Computed values

amorphous InGaZnO4 (cooled at 270 K/ps), O atom (neighbours Ga at 1.83 Å (which has 4 O), Ga at 1.85 Å (4 O), In at 2.30 Å (3 O); 2.96 Å from the defect) at an O vacancy holding one H (charge -1; as H on metal; the missing O was bonded to 2 In and 1 Zn; nearest metals In at 1.9 Å, In at 2.0 Å, In at 2.6 Å, Ga at 3.2 Å and Ga at 3.3 Å) / DFT-r2SCAN (remark: not checked against measurements; a learned potential made the glass; metals trap two of the electrons, and in HSE06 such forms are almost never as stable as charge +1; includes a lasting rearrangement of the glass; without the cell's charged background, about 0.2 eV higher per unit of positive charge; with the core hole its sign may differ) / initial-state O 1s binding-energy shift (relative to its element's mean in the defect-free film): 0.19 eV / initial-state O 1s binding-energy shift (relative to the same atom without the defect): 0.47 eV
gas-phase dissociative electron attachment e⁻ + MeOCH2CH2OMe → CH3OCH2CH2⁻ (as loosely held pieces) + OCH3, parent molecule: 1,2-dimethoxyethane / B2GP-PLYP-D3(BJ)//ωB97X-D3(BJ) (remark: not checked against measurements) / thermochemical threshold energy at 0 K: 2.45 eV
borophosphosilicate glass with three B and two P to 14 Si (modelled as Si28B6P4O75), reaction P-O + NH3 → P-NH2 + H-O of one molecule with one P-O bond, at one 1.56 Å bond picked as typical, with the attacked P bonded to 4 O, and the leaving O to 1 P and 1 Si at an angle of 151° to the bond / r2SCAN on r2SCAN+rVV10 geometries (remark: the same calculation in r2SCAN+rVV10 missed its lab check on reaction energies; the glass is a bond-switching model) / reaction energy (from the free gas and the empty glass, negative if favourable): 0.14 eV
orthorhombic IrSi [Pnma, #62], (201) slab, outer planes as cut: Ir/IrSi/IrSi/Ir at depths of 0.0/0.2/1.2/1.5 Å, axes: 5.6 × 3.3 × 6.3 Å / rev-vdW-DF2 (remark: not checked against measurements) / surface energy (at mid-range chemical potentials): 2.9 J/m² / surface energy (Si-poor limit): 2.8 J/m² / surface energy (Si-rich limit): 3.0 J/m²
SiN(a) → N(a) + Si(a) dissociation step on the Si-terminated (112) facet of tetragonal WSi2 / RPBE//rev-vdW-DF2 (remark: not checked against measurements; the surface itself rearranges) / reaction energy (each species adsorbed separately): -0.05 eV
clean Si-Co-Si trilayer-terminated CoSi2(111), C atom (bonded to 3 H and N; one of 3 alike) of intact adsorbed NMe3, coverage 0.91 per nm² / r2SCAN on r2SCAN+rVV10 geometries / Bader charge of C (ground state): 0.25 e / Bader charge of C (with the core hole, counting its charge): -0.83 e / adsorbate's gain of Bader electrons with the core hole (which overstates the charge transfer): 0.31
Ir atom occupying an Pd site in amorphous Pd80Si20, mean over sites / RPBE on r2SCAN geometries (remark: not checked against measurements; a learned potential made the glass) / substitution energy (against bulk Ir and bulk Pd): 0.79 eV
SiHSiH adsorbed on Ru(10-11) / rev-vdW-DF2 (remark: an adsorbate has partly split) / net Bader charge on the adsorbate: 0.76 e / work function change on adsorption (one adsorbate per 0.93 nm²): -0.06 eV / highest harmonic wavenumber of the adsorbate: 2098 cm-1
substitutional O at the Mo site 0.6 Å below the Si-terminated Mo3Si(110) surface, O relaxes off the site / BEEF-vdW on rescaled rev-vdW-DF2 geometries (remark: the same calculation in rev-vdW-DF2 missed its lab check on pure metals; metastable, as the impurity lies lower away from the site) / substitution energy (O taken from gaseous H2O minus H2, Mo returned to solid Mo): 2.03 eV / segregation energy (from the like site 4.1 Å deep, negative if this site is favored): -0.97 eV
gas-phase dissociative ionization e⁻ + Nb(NtBu)(OH)3 → Nb(OH)3 + NtBu⁺ (rearranged) + 2 e⁻ / r2SCAN-D4//ωB97X-D3(BJ) (remark: not checked against measurements; a ground state's spin is unsure) / thermochemical threshold energy at 0 K: 11.77 eV
gaseous Si(NHSiMe3), name: (trimethylsilylamido)silicon / PBE0-D3(BJ)//ωB97X-D3(BJ) (remark: not checked against measurements; a ground state's spin is unsure) / adiabatic electron affinity: 0.39 eV / anion vertical detachment energy: 0.57 eV
amorphous SiO2 with 4.1 OH/nm², band of the Si-O stretch of OH bonded to Si (mixed with the motion of the slab's own bonds; the lower in wavenumber of 2 such; one mode per cell) at the reacting site before the step O-H* + SiPh(OMe)3 → O-SiPh(OMe)2* + MeOH, 1.5 nm² cell / DFT-PBEsol (remark: one small patch, and a learned potential made the glass) / mean length of the stretching bonds: 1.646 Å
a Si dangling bond (backed by two Si and one Ge) near the interface of nitrided SiO2 on Si0.75Ge0.25(110) strained to Si, 0.7 Å into the Si0.75Ge0.25 from interface 1 / DFT-r2SCAN (remark: one site in one model; the same calculation in HSE06 failed its lab check on Si and SiC) / transition level above valence band of Si0.75Ge0.25 (0/-1): 0.45 eV
IrAl [Pm-3m], free-standing 0.64 nm thick (110) film, 3 atomic layers, with 7.9 Cl atoms/nm² adsorbed in an ordered layer on the top face / DFT-r2SCAN / height of Cl above the film's highest atom: 1.79 Å / shortest distance from adsorbed Cl to Ir: 2.47 Å / shortest distance from adsorbed Cl to Al: 2.49 Å / shortest distance from adsorbed Cl to Cl: 2.99 Å
*C2H5 + *O → *CH3CH + *OH on Ir(111) / harmonic transition-state theory on rev-vdW-DF2 (remark: this method missed its lab check on barriers) / log10 of the forward rate constant in s⁻¹ (200 °C, per site at unit coverages): 1.8 / log10 of the forward rate constant in s⁻¹ (300 °C, per site at unit coverages): 3.7 / log10 of the forward rate constant in s⁻¹ (400 °C, per site at unit coverages): 5.1 / log10 of the backward rate constant in s⁻¹ (300 °C, per site at unit coverages): 4.5
cubic CeO2, cerium-site yttrium (YCe), in the growth that favours it most, with chemical potentials relative to the elements of -8.04 eV for Y and -8.97 eV for Ce / r2SCAN with HSE06 band edges (remark: not checked against measurements) / formation energy with Fermi level at valence band top (charge +2): -0.44 eV / formation energy with Fermi level at valence band top (charge +1): 0.40 eV / formation energy with Fermi level at valence band top (charge -1): 2.18 eV / formation energy with Fermi level in mid gap: 0.36 eV